- CsKMg₂SbAs (Imm2): mBEEF enthalpy of formation -0.7 eV/atom
- Lu₃AgO₆ (P1̄): r²SCAN enthalpy of formation -2.9 eV/atom
- NaYOsH₆ (F4̄3m): PBEsol+D3(BJ) enthalpy of formation -0.6 eV/atom
- MgIn₂Te₄ (I4̄2m): DFT-LDA enthalpy of formation -0.5 eV/atom
- SrIn₂P₂ (R3̄m): r²SCAN enthalpy of formation -0.8 eV/atom
- Ba₃BeN₂O (P4/mmm): GGA-PBEsol enthalpy of formation -1.3 eV/atom
- TiRu₂AgAl₂ (Cmmm): r²SCAN enthalpy of formation -0.5 eV/atom
- BaPdO₃ (Pm3̄m): DFT-LDA (remark: doubtful: it includes the strain energy of another functional's geometry) enthalpy of formation -1.6 eV/atom
- CaCuNiP₂ (I4̄m2): BLYP enthalpy of formation -0.7 eV/atom
- CuZr₃N (Pmmm): r²SCAN enthalpy of formation -0.7 eV/atom
- Zr₂Zn (I4/mmm): HSE enthalpy of formation -0.2 eV/atom
- MgGdCu₂ (Fm3̄m): GGA-PBEsol enthalpy of formation -0.2 eV/atom
- HfZrAu₈ (P4/m): r²SCAN enthalpy of formation -0.4 eV/atom
- SrCaAl₄O₈ (Pm): vdW-DF enthalpy of formation -3.3 eV/atom
- CaSn₂Se₃ (P3̄m1): GGA-PBEsol enthalpy of formation -0.9 eV/atom
- Mg₄S₂SeTe (I4̄2m): DFT-LDA enthalpy of formation -1.2 eV/atom
- LaLi4Ag2 (I4/mmm): GGA-PBEsol enthalpy of formation 0.0 eV/atom
- Ba2AuTlO4 (P4/mmm): GGA-PBEsol enthalpy of formation -1.6 eV/atom
- Ti₃TaAl₄ (C2): MACE-MPA-0 (machine-learned potential) enthalpy of formation -0.3 eV/atom
- Pb₄SSe₂Te (R3m): r²SCAN enthalpy of formation -0.6 eV/atom
- beta-V₂N (P3̄1m): r2SCAN+rVV10 (remark: doubtful: it includes the strain energy of another functional's geometry) enthalpy of formation -1.2 eV/atom; vs experimental value: formation enthalpy = -264.5 kJ/mol, or -0.9138 eV/atom (298 K)
- TlLaF₄ (P4/mmm): GGA-PBEsol enthalpy of formation -3.3 eV/atom
- MgHf₂C (P6₃/mmc): HSE (remark: doubtful: it includes the strain energy of another functional's geometry) enthalpy of formation -0.5 eV/atom
- Al₄SbAs₃ (P4̄3m): GGA-PBEsol enthalpy of formation -0.3 eV/atom
- Cu2HgIn2Se5 (Cm): GGA-PBEsol enthalpy of formation -0.4 eV/atom
- Si₃C (P6₃mc): rev-vdW-DF2 enthalpy of formation 0.3 eV/atom
- NaSr₂LaSe₄ (P2/m): HSE enthalpy of formation -2.1 eV/atom
- LiPtF₆ (R3̄): GGA-PBEsol enthalpy of formation -1.6 eV/atom
- V₃Co₂Ir (C2/m): r²SCAN enthalpy of formation -0.2 eV/atom
- Hg₄ZnS₂Se₃ (Imm2): r²SCAN enthalpy of formation -0.4 eV/atom
- Hf₂N₂Se (Immm): PET-MAD-S 1.6 (machine-learned potential) enthalpy of formation -1.9 eV/atom
- Rb5KSOTe (P4mm): GGA-PBEsol enthalpy of formation -0.9 eV/atom